Simulation summary

ordered Ta0.75Nb0.25Mo (P4/mmm), Ti_Ta center (site 3 of 3), 1 out of 12 | HISS | D(E) averaged from about 0.4 eV below to about 0.4 eV above EF: 0.703 states/eV per atom
fcc nickel, W_Ni center, 3.7% W-doped | HSE06 | D(E) averaged from about 0.4 eV below to about 0.4 eV above EF: 0.398 states/eV per atom | electron spin polarization in an energy window around EF: -38.77 % | net spin magnetic moment per cell: 17.88 μ_B | maximum local spin moment: 0.953 μ_B